At the r2SCAN level, rubidium sodium zinc sulfide (RbNaZnS2) (space group C2/c) (shear strain of +1.8% between the [010] and [100] directions) shows a computed smallest valence-to-conduction band gap at the same k-point of 2.921 eV. According to HSE06, AgBSe2 (space group Cc) (at 2 GPa) has a computed smallest valence-to-conduction band gap at the same k-point of 2.149 eV.